Calculated properties

| Compound | Symmetry | Case | Functional | Result |
|---|---|---|---|---|
| Sn35Si32Bi10 | P3 | no spin | r2SCAN meta-GGA | density 5.21 g/cm³; cohesive energy 3.66 eV/atom; states at Fermi level 0.019 per eV per atom |
| Cu3FeRh4O9 | C2/m, monoclinic | - | r2SCAN+U | density 6.82 g/cm³; energy above competing phases 51 meV/atom |